First-principles data

Zn3SeS2 (No. 9) was studied in r²SCAN, where its ε_static (polaron model input) equals 8.9 and its ⟨ħω_LO⟩ equals 38 meV.
Sb2Se2S (No. 62) was studied in r2SCAN+rVV10, where its ε_static (polaron model input) equals 60.8 and its ⟨ħω_LO⟩ equals 20 meV.
orthorhombic ZnGeN2 was studied in r2SCAN+rVV10, where its ε_static (polaron model input) equals 9.9 and its ⟨ħω_LO⟩ equals 85 meV.